Simulation summary

With r²SCAN, we obtain for Ti on Al's site next to Zn on Al's site in wurtzite AlN (P63mc) (charge 0, atom: Zn with 4 N at 2.00 to 2.07 Å, part of the defect) a ground-state q_Bader(Zn) of 1.08 e.
Calculations on a surface Zn atom (bonded to 4 O; 1.3 Å below the adsorbate-free surface's top heavy atom; one of 3 alike) beside the adsorbed product of the step O-H* + InEt3 → O-InEt2* + C2H6 on hydroxylated (0001) surface of wurtzite ZnO with 5.6 bridging OH groups per nm² (at a coverage of 0.92/nm²) with r2SCAN on r2SCAN+rVV10 geometries (remark: the slab has an unscreened polarization field; the product may have lower forms) yield a Bader atomic charge q(Zn) in the electronic ground state of 1.29 e, a Bader charge on Zn in the core-hole state, including the charge of the hole of 1.85 e and a spread of initial-state Zn 2p3/2 binding-energy shifts over like sites (maximum minus minimum) of 0.29 eV.